{"formula": "hexagonal diamond Si", "sg": "P6₃/mmc", "measured": "Si (Fd-3m): smallest direct gap = 3.4 eV (298 K, at Γ)", "xc": "GGA-PBE", "calculated direct band gap [eV]": 1.042}
{"formula": "K2La2Si3O10", "sg": "I4/mmm", "xc": "GGA-PBEsol", "remark": "without LO-TO splitting", "highest Γ-point phonon frequency [cm^-1]": 1023}